Calculated properties

HgAl2SeTe3 (space group P1) by PBEsol → directionally averaged hole effective mass (harmonic mean) 0.274 mₑ, Hill shear modulus 17.73 GPa, Young's modulus E in the Hill approximation 44.74 GPa, ν_VRH 0.262, polycrystalline P-wave velocity 3.118 km/s
NaLiGa2Te4 (space group I-4) by r2SCAN+D3(BJ) → directionally averaged hole effective mass (harmonic mean) 0.434 mₑ
PtN2O2 (space group R-3m) by MS2 → directionally averaged hole effective mass (harmonic mean) 3.817 mₑ
Cu2Al2Se3S (space group C2) by PBEsol → directionally averaged hole effective mass (harmonic mean) 0.384 mₑ, Hill shear modulus 31.13 GPa, Young's modulus E in the Hill approximation 82.36 GPa, highest phonon frequency at q = 0 for the cell used in the calculation 405.3 1/cm, mixing enthalpy with respect to I-42d CuAlSe2 and I-42d CuAlS2 3.637 meV per atom, ν_VRH 0.323
Cs2AcLaSe2S2 (space group P2/m) by r2SCAN → directionally averaged hole effective mass (harmonic mean) 0.706 mₑ, highest phonon frequency at q = 0 for the cell used in the calculation 218.1 1/cm, mixing enthalpy with respect to P2/m Cs2AcLaS4 and P2/m Cs2AcLaSe4 12.79 meV per atom
LiLaSTe (space group P3m1) by PBEsol → directionally averaged hole effective mass (harmonic mean) 0.527 mₑ, Hill shear modulus 14.18 GPa, Young's modulus E in the Hill approximation 37.68 GPa, C11 74.91 GPa, C12 28.64 GPa
TlMgZnBO3Br2 (space group R3) by vdW-DF-cx → directionally averaged hole effective mass (harmonic mean) 2.458 mₑ
LuAlWO6 (space group P312) by PBEsol → directionally averaged hole effective mass (harmonic mean) 1.670 mₑ, Hill shear modulus 84.79 GPa, Young's modulus E in the Hill approximation 218.5 GPa, C11 331.2 GPa, C12 139.8 GPa
GaAl4N5 (space group Imm2) by mBEEF (remark: doubtful) → directionally averaged hole effective mass (harmonic mean) 0.903 mₑ
CsRb3S2 (space group P-4m2) by PBEsol → directionally averaged hole effective mass (harmonic mean) 2.083 mₑ, Hill shear modulus 7.27 GPa, Young's modulus E in the Hill approximation 19.09 GPa, C11 26.38 GPa, C12 14.28 GPa
Mg2TaN3 (space group C2/m) by optB86b-vdW → directionally averaged hole effective mass (harmonic mean) 0.513 mₑ
CaPbTe2 (space group P4/mmm) by MS-PBEl → directionally averaged hole effective mass (harmonic mean) 0.122 mₑ
FrCsBaSrF6 (space group F-43m) by r2SCAN (remark: doubtful) → directionally averaged hole effective mass (harmonic mean) 1.503 mₑ
RbAgZnSe2 (space group Cmme) by HISS (remark: doubtful) → directionally averaged hole effective mass (harmonic mean) 0.604 mₑ
HfSi4C5 (space group P3m1) by r2SCAN+D3(BJ) → directionally averaged hole effective mass (harmonic mean) 0.682 mₑ
CsNbO3 (space group R3m) by TASK (remark: doubtful) → directionally averaged hole effective mass (harmonic mean) 2.709 mₑ
Al3InO4 (space group Amm2) by HISS → directionally averaged hole effective mass (harmonic mean) 0.948 mₑ, highest phonon frequency at q = 0 for the cell used in the calculation 749.4 1/cm
Bi4Se3O4 (space group Amm2) by r2SCAN (remark: doubtful) → directionally averaged hole effective mass (harmonic mean) 0.457 mₑ
KGaC2O6 (space group R-3) by vdW-DF2 (remark: doubtful) → directionally averaged hole effective mass (harmonic mean) 5.208 mₑ
CdZn4S2Te3 (space group Cm) by PBEsol (remark: doubtful) → directionally averaged hole effective mass (harmonic mean) 0.207 mₑ
CsLiZnO2 (space group I-4m2) by PBEsol (remark: doubtful) → directionally averaged hole effective mass (harmonic mean) 2.053 mₑ
Li2Be2PAs (space group P-6m2) by rSCAN (remark: doubtful) → directionally averaged hole effective mass (harmonic mean) 0.370 mₑ
CsKH4N2 (space group Pm) by PBEsol (remark: doubtful) → directionally averaged hole effective mass (harmonic mean) 1.812 mₑ
AgHg2InSe4 (space group Cm) by HISS+SOC → directionally averaged hole effective mass (harmonic mean) 0.180 mₑ